γ-magnesium orthosilicate, temperature: 300 by PET-OMAD, anharmonic (SCPH), on a structure that the potential relaxed and DFT didn't → lowest static frequency in the superlattice at 300 K by SCPH in a learned potential 177 cm⁻¹, static frequency of the softest mode that doubles the cell at 300 K by SCPH in a learned potential 177 cm⁻¹, anharmonicity σ, with zero-point motion, at 300 K by SCPH in a learned potential 0.20, vibrational free energy at 300 K by SCPH in a learned potential 71.7 meV per atom, temperature from which it is stable by SCPH in a learned potential 0.0 K, anharmonicity σ, without zero-point motion, at 300 K by SCPH in a learned potential 0.17